Computed values

Crystal; Space group; System; Theory; Surface energy [J/m²]
Zn₆Gd₂Ge₃(101̄0) slab; P6̄2m; top layer Ge, then Gd; DFT (r2SCAN); 1.18
AuCu₃Ba₂Sb₄(001) slab; P4̄m2; top layer a half-occupied layer of CuAu, then Sb; DFT (r2SCAN); 0.75
Sc5Se7; C2/m; (101) surface, ending in Se over Se, Se and Sc; DFT (r2SCAN); 0.52
inverse Heusler CoFe₂Ge(110) slab; -; top layer CoFe2Ge, then CoFe2Ge; DFT (r2SCAN); 1.85